2H-WSe2 (P63/mmc), Te on Se's site by the study of a defect (r2SCAN+rVV10, against HSE06's band edges) → defect formation energy (DFE) with EF at the center of the band gap, under defect-favoring growth conditions 0.17 eV
BaV2O6 (C222) by a fit to the RPA's screening (on r2SCAN's bands) → inverse screening length 1.32 Å⁻¹
beta-Rb₂CO₃ by r²SCAN → mass density 3.45 g/cm³, energy relative to competing phases -284 meV per atom, crystal binding energy relative to isolated atoms 4.82 eV/atom; vs expt.: Rb2CO3 (P21/c): density 3.545 g/cm³
HgIn₄Te₃ (P2/c, No. 13), (10-1) surface by r2SCAN+rVV10 → surface energy σ 0.37 J m-2
K₃In₂Te₄ (P1, No. 1) by r2SCAN+rVV10 → magnetic moment per atom 0.00 μB/atom
Ti4Co3Ni9 (P-6m2) by r²SCAN → B0 207 GPa
Ag₂PbGeS₄ (Ama2, No. 40), (120) surface by r²SCAN (remark: perhaps lowered by a distortion) → surface energy σ 0.34 J m-2
Hf3TiC4 (P4/mmm), (001) surface by r²SCAN (remark: on the second side of (001), O next to Hf, H to C) → r2SCAN energy of H₂O fragments coadsorbed on neighboring sites -1.07 eV
CuGe₆₄Cl (R3m, No. 160), no spin by r²SCAN → calculated energy gap 0.00 eV
Ti₂Al (P6₃/mmc, No. 194), O interstitial by r²SCAN → O binding energy (one added atom) 4.55 eV, relaxation volume Ω_rel of an interstitial oxygen atom 10.7 Å³, change in the cell's net magnetic moment due to a single oxygen interstitial 12.18 μB
β-InSe (P63/mmc), interstitial C by r2SCAN+rVV10, against HSE06's band edges → donor CTL below the CB minimum 1.06 eV, acceptor level above the VBM 0.62 eV, depth ΔE of the deepest defect level from the closer of Ec and Ev 0.59 eV
Ni₅Cu₆ (C2/m, No. 12) by r²SCAN → calculated energy gap 0.00 eV
LaCu₃O₄ (Pm-3n, No. 223), (211) surface by r²SCAN → surface energy σ 0.75 J m-2
AgVP₂Te₆ (P1, No. 1) by r2SCAN+rVV10 (remark: the magnetic order is undecided) → magnetic moment per atom 0.20 μB/atom
Li2MgSnS4 (Pmn21), (010) surface by r²SCAN → surface energy σ 0.25 J m-2
Sc3CuAl3Ge2 (P-62m) by r2SCAN+rVV10 → B0 104 GPa
orthorhombic YMnO₃ (Pnma, No. 62) by r2SCAN+U → surface oxygen vacancy formation energy 3.79 eV
PbMgO₃ (R-3, No. 148), (0001) surface, against: InP by band alignment (HSE06, as a correction to r2SCAN) (remark: about 0.5 eV less on a face of like energy) → HSE06 conduction band offset relative to InP -0.43 eV, limiting band-offset barrier for carriers from InP at the most stable face (HSE06) -0.43 eV
Li₄MgAl (P3m1, No. 156) by r2SCAN+rVV10 → B0 26 GPa
Ni₄Be₃Ge (P4/mmm, No. 123) by r2SCAN+rVV10 → B0 200 GPa
rhombohedral MoB₂, (10-11) surface by r²SCAN → surface energy σ 2.86 J m-2
cubic SrTiO₃ by HSE06 → calculated energy gap 3.34 eV; vs expt.: band gap 3.25 eV (cubic perovskite)
SrPt₃O₆ (Cmmm, No. 65) by r²SCAN → formation enthalpy -1.17 eV/atom
Ir₂AlGe₂ (P-3m1, No. 164) by r²SCAN → magnetic moment per atom 0.00 μB/atom
sulvanite-type Cu₃TaTe₄, (110) surface by the study of adsorption in HSE06 (starting from r2SCAN's structures) → ΔE_ads(CO) at the HSE06 level -1.18 eV
Sc₆VO₁₂ (R-3, No. 148), (0001) surface by r²SCAN → electron work function 6.56 eV
Hf₂NbIn (P4/mmm, No. 123) by r2SCAN+rVV10 → magnetic moment per atom 0.00 μB/atom
ordered In₀.₈₇₅Al₀.₁₂₅As (F-43m, No. 216) by QSGW with the vertex → quasiparticle band gap from QSGW including vertex corrections 0.81 eV
D019 Fe₃Ge (P6₃/mmc, No. 194) by r²SCAN → Wulff-averaged surface energy 1.62 J m-2, proportion of the equilibrium particle surface occupied by the dominant facet type 46 %, flatness of the equilibrium crystal habit 1, crystal elongation from the Wulff construction 1.166, sphericity of the Wulff shape 0.93, energy of formation of a 5 nm nanocrystal 0.120 eV/atom
Sb₂OSe₂ (P4/nmm, No. 129) by HSE06+D3 → mean atomic volume 20.9 A^3/atom
SrCo₂Al₉ (P6/mmm, No. 191), (21-31) surface, no spin by r²SCAN → surface energy σ 1.50 J m-2
CaSmAlO4 (I4mm) by HSE06 → mean atomic volume 11.5 A^3/atom